Calculated properties

Ga6N2P3As (P3m1), Se substituting for As, 1 in 4 by BEEF-vdW (remark: doubtful: it includes the strain energy of another functional's geometry) => energy of substitution -0.21 eV
MgHf3Pd12 (P4/mmm), Co substituting for Pd (site 1 of 5), 1 in 24 by MACE-MPA-0 (machine-learned potential) => energy of substitution 1.31 eV
OP3S4Sc8 (R-3m), arsenic-on-phosphorus substitution (AsP), 1 in 6 by hybrid DFT (HSE06) => energy of substitution 0.57 eV
In3Se4 (P-43m), sulfur-on-selenium substitution (SSe), 1 in 16 by hybrid DFT (HSE06) => energy of substitution 0.03 eV
zircon-type scandium vanadate (I4_1/amd), lithium-on-scandium substitution (Li_{Sc}), 1 in 6 by DFT (r2SCAN) => energy of substitution 9.88 eV
CGe7Si8 (Pmm2), gallium-on-silicon substitution (GaSi) (site 4 of 6), 1 in 16 by DFT-PBEsol => energy of substitution 0.54 eV
Ga3Pt4SiY2 (C222), lead-on-gallium substitution (PbGa) (4-fold site), 1 in 9 by r2SCAN+SOC (remark: doubtful: it includes the strain energy of another functional's geometry) => energy of substitution 2.43 eV
Ga3Al4P2As5 (I-4m2), Si substituting for Al (next to 2 As and 2 P), 1 in 8 by MS-B86bl (remark: doubtful: it includes the strain energy of another functional's geometry) => energy of substitution 2.01 eV
C2Nb4SnZn (P-6m2), cadmium-on-zinc substitution (CdZn), 1 in 4 by PET-OMat-S (machine-learned potential) => energy of substitution 0.25 eV
ordered Cd0.75Hg0.25Se (Pmn2_1), arsenic-on-selenium substitution (AsSe) (site 1 of 3), 1 in 16 by DFT (r2SCAN) => energy of substitution 2.03 eV
Ge2HfN8Si3 (R-3m), aluminum-on-silicon substitution (AlSi), 1 in 6 by MACE-MPA-0 (machine-learned potential) => energy of substitution -0.63 eV
pentavanadium octasulfide (C2/m), chromium-on-vanadium substitution (Cr_{V}) (site 3 of 3), 1 in 10 by DFT-PBEsol => energy of substitution 0.89 eV
CoPt2 (P-62m), copper-on-platinum substitution (CuPt) (12-fold site), 1 in 18 by hybrid DFT (HSE06) (remark: doubtful: the reference from which the result counts may be unsound) => energy of substitution -1.86 eV
Mo3S5Te3Zr (P3m1), phosphorus-on-sulfur substitution (PS) (site 4 of 5), 1 in 20 by r2SCAN+D3(BJ) => energy of substitution 2.20 eV
Sb2AsS2 (C2/m), Ga substituting for Sb (3-fold site), 1 in 12 by HSE06+D3(BJ) (remark: doubtful: it includes the strain energy of another functional's geometry) => energy of substitution 0.24 eV
titanium dioxide-II (Pbcn), rhenium-on-titanium substitution (ReTi), 1 in 8 by vdW-DF-C09 (remark: doubtful: it includes the strain energy of another functional's geometry) => energy of substitution 6.09 eV
wolframite-type nickel tungstate, chlorine-on-oxygen substitution (ClO) (next to 1 Ni and 2 W), 1 in 16 by DFT-PBEsol (remark: not the ground state) => energy of substitution 2.53 eV
BiIn2Sb (P-4m2), thallium-on-indium substitution (TlIn), 1 in 16 by DFT-PBEsol => energy of substitution 0.45 eV
ordered Mg0.125Cd0.875Te (Cm), sulfur-on-tellurium substitution (STe) (site 3 of 8), 1 in 24 by r2SCAN+D4+SOC (remark: doubtful: it includes the strain energy of another functional's geometry) => energy of substitution -0.43 eV
ordered In0.625Al0.375P0.375As0.625 (Pm), antimony-on-arsenic substitution (SbAs) (site 5 of 5), 1 in 10 by PET-OMat-S+D3(BJ) (machine-learned potential) => energy of substitution 0.66 eV
Nb3Te4 (P6_3/m), sodium-on-niobium substitution (NaNb), 1 in 18 by DFT-PBEsol => energy of substitution 0.83 eV
L1₁-ordered CuPt, silver-on-platinum substitution (AgPt), 1 in 16 by rVV10 => energy of substitution 0.67 eV
ordered Cd0.8Zn0.2Se0.4Te0.6 (C2), iodine-on-tellurium substitution (ITe) (site 3 of 3), 1 in 9 by r2SCAN+D3(BJ) (remark: doubtful: it includes the strain energy of another functional's geometry) => energy of substitution 0.92 eV
SnSi6Ge7 (Cm), Sb substituting for Ge (site 7 of 7), 1 in 21 by r2SCAN+SOC (remark: doubtful) => energy of substitution 1.10 eV
bismuth-I, substitutional potassium (KBi), 1 in 32 by MACE-MPA-0 (machine-learned potential) => energy of substitution -0.20 eV
FeLa2NaO6 (R-3), cobalt-on-iron substitution (CoFe), 1 in 4 by DFT (r2SCAN) => energy of substitution 1.90 eV
InAlBP3 (Pmn21), Si substituting for In, 1 in 4 by DFT (r2SCAN) (remark: doubtful) => energy of substitution 0.77 eV
AlBiO6Sr2 (P2_1/c), tin-on-aluminum substitution (SnAl), 1 in 4 by PET-MAD-S 1.6+D3(BJ) (machine-learned potential) => energy of substitution 3.17 eV
Ag2Cu3 (P4_2/m), manganese-on-copper substitution (MnCu) (next to 6 Ag and 6 Cu), 1 in 18 by DFT-PBEsol => energy of substitution 0.58 eV
Ca8Sb5Te (I-4), lead-on-antimony substitution (PbSb) (site 1 of 2), 1 in 10 by DFT-PBEsol => energy of substitution 1.46 eV
Ag2BBaSe4 (I-42m), aluminum-on-boron substitution (AlB), 1 in 4 by rev-vdW-DF2 (remark: doubtful: it includes the strain energy of another functional's geometry) => energy of substitution -1.90 eV
Al2CdS3Se (P1), phosphorus-on-selenium substitution (PSe), 1 in 5 by DFT-PBEsol => energy of substitution 2.12 eV